Computed values

r²SCANh predicts that Al₃Mg₈Cu₄SiSe₁₆ (space group Cmm2) has a formation energy per atom of -1.06 eV per atom.

r²SCAN gives BaNi7Al8 (space group R3m) (no spin) a formation energy per atom of -0.57 eV per atom.

r²SCAN gives Na2LiAlH6 (space group P21/c) a formation energy per atom of -0.30 eV per atom.

r²SCAN predicts that MgB₂C₂ (space group P-3m1) has a formation energy per atom of -0.02 eV per atom.